First-principles data

crystal & symmetry & system & functional & remark & mean electron effective mass [electron masses] \\
\hline
ScGaN2 & P3m1 & on the lattice of ScInN2 & DFT (PBE) & - & 0.17 \\
rhombohedral MgZnSe$_2$ & R3m & - & DFT (PBEsol) & - & 0.13 \\
trigonal InAlSb$_2$ & P3m1 & - & WC & - & 0.04 \\
tetragonal ScGaAl$_2$N$_4$ & P4mm & - & DFT (PBE) & doubtful & 0.23 \\